crystal, symmetry, theory, result
triclinic SrWF6 (strontium tungsten fluoride), P-1, r²SCAN+U, mean Bader basin volume (Sr) 17.2 Å³; mean Bader basin volume (W) 11.5 Å³; mean Bader basin volume (F) 15.8 Å³
U3Pt3Sn4, I-43d, r2SCAN meta-GGA, mean Bader basin volume (U) 22.0 Å³; mean Bader basin volume (Pt) 24.6 Å³; mean Bader basin volume (Sn) 23.9 Å³
C14H20Cl2N2Na2O7S2, C2, r²SCAN+rVV10, mean Bader basin volume (Na) 8.6 Å³; mean Bader basin volume (C) 10.8 Å³; mean Bader basin volume (O) 18.1 Å³; mean Bader basin volume (N) 13.8 Å³; mean Bader basin volume (H) 5.0 Å³; mean Bader basin volume (S) 5.6 Å³
orthorhombic CsCeCuS3 (cesium cerium copper sulfide), Cmcm, r²SCAN+rVV10, mean Bader basin volume (Cs) 36.2 Å³; mean Bader basin volume (Ce) 18.1 Å³; mean Bader basin volume (Cu) 13.6 Å³; mean Bader basin volume (S) 30.0 Å³
triclinic Ag4MnCl7 (silver manganese chloride), P1, r²SCAN+U, mean Bader basin volume (Ag) 19.0 Å³; mean Bader basin volume (Mn) 11.3 Å³; mean Bader basin volume (Cl) 25.6 Å³
tetragonal Eu2CuO4 (europium copper oxide), I4/mmm, r²SCAN+U, mean Bader basin volume (Eu) 14.6 Å³; mean Bader basin volume (Cu) 11.5 Å³; mean Bader basin volume (O) 12.4 Å³
orthorhombic Ba4PtSi3 (barium platinum silicide), Pmm2, r2SCAN meta-GGA, mean Bader basin volume (Ba) 30.9 Å³; mean Bader basin volume (Pt) 36.2 Å³; mean Bader basin volume (Si) 31.3 Å³
hexagonal intermetallic Mg5Ga2Al, P63/mmc, r2SCAN meta-GGA, mean Bader basin volume (Mg) 8.5 Å³; mean Bader basin volume (Ga) 45.3 Å³; mean Bader basin volume (Al) 34.9 Å³
orthorhombic intermetallic Pd2Au5Ga, Pbam, r2SCAN meta-GGA, mean Bader basin volume (Pd) 15.9 Å³; mean Bader basin volume (Au) 17.8 Å³; mean Bader basin volume (Ga) 12.0 Å³
rhombohedral Mn4TiS8 (manganese titanium sulfide), R-3m, r2SCAN meta-GGA, mean Bader basin volume (Mn) 9.8 Å³; mean Bader basin volume (Ti) 9.1 Å³; mean Bader basin volume (S) 24.2 Å³
Yb8Cl17, C2/c, r2SCAN meta-GGA, mean Bader basin volume (Yb) 16.1 Å³; mean Bader basin volume (Cl) 28.4 Å³
Ru4Ga3Ge, Pmmm, r2SCAN meta-GGA, mean Bader basin volume (Ru) 15.9 Å³; mean Bader basin volume (Ga) 10.8 Å³; mean Bader basin volume (Ge) 11.8 Å³
cubic CuZr4S8 (copper zirconium sulfide), F-43m, r2SCAN meta-GGA, mean Bader basin volume (Cu) 14.3 Å³; mean Bader basin volume (Zr) 12.6 Å³; mean Bader basin volume (S) 27.3 Å³
monoclinic intermetallic AgAu4Sn, C2/m, r2SCAN meta-GGA, mean Bader basin volume (Ag) 16.0 Å³; mean Bader basin volume (Au) 19.3 Å³; mean Bader basin volume (Sn) 17.1 Å³
orthorhombic platinum diselenide (PtSe2), Pnma, r2SCAN meta-GGA, mean Bader basin volume (Pt) 18.1 Å³; mean Bader basin volume (Se) 23.4 Å³
orthorhombic ScMnP (scandium manganese phosphide), Pnma, r2SCAN meta-GGA, mean Bader basin volume (Sc) 10.8 Å³; mean Bader basin volume (Mn) 13.5 Å³; mean Bader basin volume (P) 21.7 Å³
NaBa3Y3Si6O20, Ama2, r2SCAN meta-GGA, mean Bader basin volume (Na) 9.4 Å³; mean Bader basin volume (Ba) 24.6 Å³; mean Bader basin volume (Y) 12.4 Å³; mean Bader basin volume (Si) 2.8 Å³; mean Bader basin volume (O) 16.7 Å³
hexagonal Rb2Mo3As3 (rubidium molybdenum arsenide), P-6m2, r²SCAN+rVV10, mean Bader basin volume (Rb) 30.1 Å³; mean Bader basin volume (Mo) 15.4 Å³; mean Bader basin volume (As) 33.8 Å³
Na2HfWO6, R-3, r2SCAN meta-GGA, mean Bader basin volume (Na) 8.2 Å³; mean Bader basin volume (Hf) 9.9 Å³; mean Bader basin volume (W) 8.5 Å³; mean Bader basin volume (O) 14.1 Å³
monoclinic intermetallic Ti8MoBi2, C2/m, r2SCAN meta-GGA, mean Bader basin volume (Ti) 14.5 Å³; mean Bader basin volume (Mo) 26.2 Å³; mean Bader basin volume (Bi) 31.6 Å³
rhombohedral intermetallic Sr2MgNi16, R3m, r2SCAN meta-GGA, mean Bader basin volume (Sr) 15.9 Å³; mean Bader basin volume (Mg) 5.1 Å³; mean Bader basin volume (Ni) 13.2 Å³
monoclinic MgHf3Zr2N6 (magnesium hafnium zirconium nitride), C2/m, r2SCAN meta-GGA, mean Bader basin volume (Mg) 4.8 Å³; mean Bader basin volume (Hf) 10.7 Å³; mean Bader basin volume (Zr) 11.8 Å³; mean Bader basin volume (N) 13.2 Å³
monoclinic Ca2BiNiO6 (calcium bismuth nickel oxide), P21/m, r²SCAN+U, mean Bader basin volume (Ca) 11.4 Å³; mean Bader basin volume (Ni) 8.3 Å³; mean Bader basin volume (Bi) 12.1 Å³; mean Bader basin volume (O) 13.2 Å³
monoclinic K2BaPbF6 (potassium barium lead fluoride), P21/c, r2SCAN meta-GGA, mean Bader basin volume (K) 20.7 Å³; mean Bader basin volume (Ba) 25.8 Å³; mean Bader basin volume (Pb) 22.6 Å³; mean Bader basin volume (F) 19.0 Å³
MgGa2Br8, C2/m, r²SCAN+rVV10, mean Bader basin volume (Mg) 6.0 Å³; mean Bader basin volume (Ga) 12.6 Å³; mean Bader basin volume (Br) 38.0 Å³
tetragonal Pd4Se (palladium selenide), P-421c, r2SCAN meta-GGA, mean Bader basin volume (Pd) 16.2 Å³; mean Bader basin volume (Se) 14.4 Å³
tetragonal intermetallic Ca5Pd4Ag, P4/mmm, r2SCAN meta-GGA, mean Bader basin volume (Ca) 13.8 Å³; mean Bader basin volume (Pd) 30.1 Å³; mean Bader basin volume (Ag) 32.6 Å³
monoclinic CaLaFeMoO6, Pc, r²SCAN+U, mean Bader basin volume (Ca) 11.7 Å³; mean Bader basin volume (La) 17.3 Å³; mean Bader basin volume (Fe) 7.5 Å³; mean Bader basin volume (Mo) 10.2 Å³; mean Bader basin volume (O) 12.5 Å³
cubic intermetallic MoMn5, F-43m, r2SCAN meta-GGA, mean Bader basin volume (Mo) 16.8 Å³; mean Bader basin volume (Mn) 12.2 Å³
orthorhombic PrFeO3 (praseodymium iron oxide), Pnma, r²SCAN+U, mean Bader basin volume (Pr) 16.4 Å³; mean Bader basin volume (Fe) 7.3 Å³; mean Bader basin volume (O) 12.2 Å³
triclinic dicalcium phosphate, P1, r2SCAN meta-GGA, mean Bader basin volume (Ca) 12.0 Å³; mean Bader basin volume (H) 1.2 Å³; mean Bader basin volume (P) 2.8 Å³; mean Bader basin volume (O) 15.3 Å³
tetragonal YRhIrGe2 (yttrium rhodium iridium germanide), P4/nmm, r2SCAN meta-GGA, mean Bader basin volume (Y) 15.2 Å³; mean Bader basin volume (Rh) 20.7 Å³; mean Bader basin volume (Ir) 21.1 Å³; mean Bader basin volume (Ge) 15.4 Å³